Computed values

Crystal	Symmetry	System	Functional	Remark	Result
C2Co4CuFeSc2	I4/mmm	at 4 GPa	vdW-DF3-opt1	-	V/N 10.7 Å^3/atom
intermetallic RuNi2AgAl4	P4/mmm	-	SevenNet-0 (machine-learned potential)	without LO-TO splitting	top zone-centre optical mode 341 cm^-1
Sr4Bi2O	I4mm	-	DD-RSH-CAM+SOC	-	theoretical minimum vertical band gap 1.149 eV
intermetallic Ta3Ni2	I4/mmm	-	BEEF-vdW	without LO-TO splitting	top zone-centre optical mode 213 cm^-1